DFT results

Calculations on a nitrogen atom occupying an oxygen lattice site complexed with a sodium atom occupying a magnesium lattice site in MgO (magnesium oxide) (charge +1, spin 1/2, about Cs symmetry, nucleus: Mg with 5 O at 1.93 to 2.15 Å and 1 N at 1.97 Å, 1.97 Å from the atom with the most spin) with r²SCAN on HSE06 geometries (remark: this charge is never the stable one) yield a ²⁵Mg quadrupolar coupling constant C_Q of 11.2 MHz and a Voronoi spin population of the atom of -0.004 electrons.